Calculations on nickel diarsenide (space group C2/c, #15) with r2SCAN+rVV10 yield a total (electronic + ionic) dielectric constant of 29.0.
Calculations on La₂N (lanthanum nitride) (space group I4₁/amd, #141) with PBEsol yield an Allen–Dynes logarithmic average frequency of 12.5 meV, a London magnetic penetration depth of the defect-free crystal of 61 nm, an intrinsic coherence length ξ_0 of 71 nm, a superconducting gap anisotropy on the Fermi surface of 41 % and a λ × mean-squared phonon energy of 259 meV².